Formula	System	Theory	Remark	Shortest bond from adsorbate Pt to surface Cu [Å]	Shortest bond from adsorbate P to surface Cu [Å]	Shortest bond from adsorbate F to surface Cu [Å]	Largest change in P-F bond length on adsorption [Å]	Largest change in P-Pt bond length on adsorption [Å]
Pt(PF3)4 adsorbate on the clean (111) surface of copper	intact molecule, surface coverage 1.14 nm^-2	r2SCAN+rVV10	at best metastable, as a reacted form is lower in r2SCAN+rVV10	2.73	2.27	2.14	0.253	0.247